First-principles data

Sc2NiIr [No. 123] by r2SCAN => average volume per atom 16.2 A^3/atom
LaCu4Ag8 [I4/mmm] by r2SCAN => average volume per atom 16.9 A^3/atom
V2W4Mo3 [No. 164] by r2SCAN => average volume per atom 15.2 A^3/atom
CsRb2KAu4 [No. 166] by r2SCAN => average volume per atom 34.6 A^3/atom
C17H15BrO4 [Pc] by r²SCAN+rVV10 => average volume per atom 9.9 A^3/atom
PdPt8In2 [Immm] by r2SCAN => average volume per atom 16.7 A^3/atom
Ti2RhPd2 [No. 63] by r2SCAN => average volume per atom 15.1 A^3/atom
SrCoCmO4 [No. 107] by r²SCAN+U => average volume per atom 12.3 A^3/atom
Na2PbAt4 [Cmmm] by r²SCAN+rVV10 => average volume per atom 40.0 A^3/atom
ScZnIn2 [No. 123] by r2SCAN => average volume per atom 20.3 A^3/atom
CoPd2Pt6 [No. 187] by r2SCAN => average volume per atom 15.0 A^3/atom
LiY4CuO8 [No. 65] by r2SCAN => average volume per atom 12.2 A^3/atom